Compound, Space group, Case, Theory, Remark, Result
[Ni(C4H5NO4)(H2O)3](aq), -, "octahedral, triplet, ligand bound by 1 amine N and 2 carboxyl O; ligand, in any protonation state: iminodiacetate", B3LYP-D4/C-PCM with 12 explicit outer waters, -, mean nickel–carboxyl oxygen bond length 2.056 angstrom; avg. d(Ni–N_amine) 2.111 angstrom; average Ni–OH₂ bond length 2.128 angstrom; number of hydrogen bonds donated to outer-sphere water molecules 6; number of HOH···solute hydrogen bonds from the outer waters 8
gas-phase reaction HfCl4 + cyclo[OSiH2OSiH2OSiH2OSiH2] → Hf(OSiH2OSiH2OSiH2OSiH2Cl)Cl3, -, second reactant: a molecular model of a siloxane ring of four Si; surface modeled: silica, ωB97X-D3(BJ), "another of the model's groups binds in the highest saddle, which may lie too low", "entropy of activation at 298 K and 1 bar (singlet pathway, from separated reactants) -201.0 J/(mol K); zero-point energy correction to the activation enthalpy from separated reactants (singlet pathway) 4.0 kJ mol⁻¹"
a shorted capacitor of tetragonal (P4mm) PbTiO3 (001) between SrO-ended SrRuO3(001) electrodes, -, "17 cation planes thick, ending in TiO2, at -2% biaxial strain, cubic perovskite SrRuO3 strained to fit the film, abrupt single-domain model, at the interface that the polarization points away from", r2SCAN+rVV10, not checked against measurements, areal number density of film Ti to electrode Sr contacts 27.7 per nm²; minimum distance between Ti in the film and Sr in the electrode 3.37 angstrom; ⟨d⟩ of Ti(film)–Sr(electrode) contacts 3.37 angstrom
a C dangling bond (backed by three Si) near the interface of SiO2 on the polar faces of 4H-SiC (model 3), -, "0.8 Å into the 4H-SiC from interface 2, the C face, (000-1), of 4H-SiC against SiO2, total charge +1, reaction: C-H → bare C + H in a nearby bond", r2SCAN + transition-state theory with a kT/h prefactor, one path at one site in one model; the bonds that change differ from those named; the same calculation in HSE06 missed its lab check, base-10 logarithm of the reverse rate constant (s⁻¹) including zero-point energy at 125 °C 4.4; base-10 logarithm of the reverse rate constant (s⁻¹) including zero-point energy at 400 °C 8.1
amorphous In-Ga-Zn oxide (In:Ga:Zn = 2:1:1), -, "Zn atom (with a share of the trapped electrons; neighbours O at 1.92, 2.00 and 2.18 Å; nearest metal Ga at 2.34 Å; 4.05 Å from the defect) at interstitial H (charge -1; as a hydroxyl; nearest metals Ga at 2.4 Å, In at 2.7 Å, In at 2.7 Å, In at 2.8 Å and In at 2.8 Å)", r²SCAN, "a learned potential made the glass; metals trap two of the electrons, and in HSE06 such forms are almost never as stable as charge +1", "change in atomic-sphere s occupancy Δns (same atom, with the defect minus without) 0.09"
Cu, Fm-3m, P on Cu's site at the top of the slip by 1/6[11-2] on (111), r²SCAN, -, "Bader charge on P at the site closest to the fault plane -0.57 e; distance between phosphorus and its closest atom, for P on the site nearest the fault plane 2.459 angstrom; net atomic charge of P from Bader analysis, far from the fault -0.57 e; shortest bond length of P in the bulk-like region away from the fault 2.528 angstrom; defect relaxation volume away from the fault, in the bulk-like region 1.3 Å3"
amorphous SiO2 with 2.1 OSiMe3 and 2.1 OH per nm², -, surface Si atom (bonded to 4 O; 3.9 Å below the surface's top heavy atom), r2SCAN+rVV10, "one small patch, and a learned potential made the glass; the surface is metastable, as it has a lower form", min. Si-O bond distance 1.60 angstrom; d_max(Si–O) 1.64 angstrom
interstitial O2 in amorphous Ga-Zn-O (Ga:Zn = 5:1), -, "void-adjacent site where it sits as triplet O2 in charge state 0, neither O bonded to a metal", r²SCAN, "a learned potential made the glass; not checked against measurements, and a related check on crystals missed; one site in one model", effective U of the defect 0.46 eV
gas-phase reaction [Mg(tBu)2]2 → 2 Mg(tBu)2, -, -, PBE0-D3(BJ), not checked against measurements, enthalpy of dissociation at 298 K 125.2 kJ mol⁻¹; entropy of reaction at 298 K and 1 bar 207 J/(mol K)
TaN, #187, "freestanding (0001) thin film (t = 1.88 nm), conduction along [11-20] at 300 K, 13 layers of atoms, each face ending in tantalum", RPBE on rescaled r2SCAN geometries, not checked against measurements; functionals differ widely on its moments, ballistic conductance per unit width for a Fermi level shift of -0.2 eV 11.4 G₀/nm; ballistic conductance per unit width for a Fermi level shift of -0.1 eV 10.7 G₀/nm; ballistic conductance per unit width for a Fermi level shift of +0.1 eV 7.24 G₀/nm; ballistic conductance per unit width for a Fermi level shift of +0.2 eV 5.65 G₀/nm
TiAl, #123, "freestanding (111) thin film (t = 0.92 nm), hkl and uvw in the 4-atom cell basis, number of atomic layers = 4, temperature 300 K, transport direction [1-10]", r²SCAN, "not checked against measurements; magnetic here, unlike the bulk, perhaps spuriously; functionals differ widely on its moments", width-normalized ballistic conductance 5.36 G₀/nm; Sharvin conductance per unit area 0.449 ×10¹⁵ S/m²; ballistic conductance per unit area relative to bulk 0.534; fraction of bulk conductivity at the same constant scattering time 0.392; majority-spin fraction of the ballistic conductance 44 %
short-circuited Ir(110)/Hf0.5Zr0.5O2(001)/Ir(110) capacitor with a polar Pca2_1 film, -, "8 cation planes thick, ordered alloy, fcc Ir strained to fit the film, abrupt single-domain model, polarization counted from cubic fluorite, polarized from bottom to top, with one O moved from the film's outermost layer into the electrode at the bottom interface, one per 79 Å², neutral cell, planes counted from the interface that the polarization points away from", r2SCAN+rVV10, not checked against measurements, average Bader charge of the cations in cation plane 7 2.67 e; average Bader charge of the cations in cation plane 8 2.44 e